Calculated properties

We ran r²SCAN on H in an interstitial position in amorphous In-Ga-Sn-Zn oxide (In:Ga:Sn:Zn = 2:1:1:2) (O-site average, local bonding environment 1 In/1 Sn/1 Zn) (remark: a learned potential made the glass; not checked against measurements) and found that its ΔE_site relative to the average oxygen site (charge +1) is -0.22 eV.